First-principles data

| Formula | Case | Theory | Remark | Result |
|---|---|---|---|---|
| B4 zinc oxide | P dopant on a Zn site, charge state +3, free-carrier scattering neglected, defect concentration 1 × 10²⁰ cm⁻³ | HSE06 (partly with r2SCAN force constants) + T-matrix and Boltzmann transport | the same calculation in r2SCAN missed its lab check on dopants that give free carriers; the defect's scattering is probably a little low; the longest shear waves are probably too slow | mean phonon-defect scattering rate from the force-constant change alone (0.5 THz) 0.095 ns⁻¹; mean phonon-defect scattering rate from the force-constant change alone (1 THz) 1.5 ns⁻¹ |
| diamond-cubic germanium | N on a lattice site, at the measured lattice, charge 0, Td symmetry, local vibrational mode: the only one, 3-fold degenerate | RPBE | the cell may be too small; may depend on the cell's size and k-points | harmonic wavenumber 368 cm-1 |
| one Mo adatom on free-standing monolayer h-BN with a four-atom hole (one N and its three neighbours) whose 6 rim atoms each carry one H | initial adsorption site, periodic layer of 74 atoms per supercell | HSE06+rVV10 on r2SCAN+rVV10 geometries | - | highest filled level relative to the vacuum (on the atom's side) -4.81 eV; lowest empty level relative to the vacuum (on the atom's side) -2.14 eV |
| a free-standing (101) film of 8 cation layers cut from polar orthorhombic (Pca21) Hf0.5Zr0.5O2 | polar axis c, Hf and Zr in alternate planes, with 4 H2O taken up on each face per 37 Å² cell | r2SCAN+rVV10 | not checked against measurements; it may have no barrier to the lower form; only metastable | polar displacement in the film's middle as a share of the bulk's (along the bulk's direction) 59 %; polar displacement of the cations relative to the anions in the film's middle (in-plane magnitude) 0.172 Å; polar displacement of the cations relative to the anions in the film's middle (toward the positive face) 0.063 Å |
| heavily arsenic-doped 3C-SiC (F-43m, doping concentration 3.0×10²¹ cm⁻³, 6.25% Si-site substitution) | without spin-orbit coupling, periodic arrangement of neutral dopant atoms, undoped bulk r2SCAN cell dimensions | TASK on r2SCAN geometries | the same calculation in HSE06 missed its lab check | Fermi level above the valence band edge 2.937 eV; optical effective mass of the electrons 0.396 m_e; unscreened plasma energy 3.25 eV |
| gaseous Ge(NHMe)4 | name: tetrakis(methylamino)germane | ωB97M-V without VV10//ωB97X-D3(BJ) | - | dipole moment 0.24 D |
| amorphous indium gallium zinc oxide with an atomic ratio of In:Ga:Zn = 1:4:1 | Zn atom (neighbours O at 1.88, 1.99, 2.10, 2.12 and 2.39 Å; H at 1.77 Å; nearest metal Ga at 2.70 Å; 1.77 Å from the defect) at an O vacancy holding two H (charge +1; as two H on metals; the missing O was bonded to 3 Ga and 1 Zn; nearest metals Ga at 1.8 Å, Ga at 2.0 Å, Ga at 2.4 Å, Zn at 2.5 Å and Ga at 3.5 Å) | HSE06 on r2SCAN geometries | a learned potential made the glass; the structure isn't a minimum in HSE06; this form is never the stable one in HSE06 | net s spin on the atom (in its PAW sphere) -0.004 electrons; net p spin on the atom (in its PAW sphere) 0.024 electrons; net d spin on the atom (in its PAW sphere) 0.070 electrons |
| bare Rh(111) slab | S atom (bonded to 3 Rh of the surface) of adsorbed atomic S, adsorption density 1.01 nm⁻² | PBEsol ΔSCF on r2SCAN+rVV10 geometries | not checked against measurements | core-level S 2p3/2 binding-energy shift (relative to S bonded to 2 H in gaseous H2S, after adding the adsorbate-free surface's work function) -3.14 eV |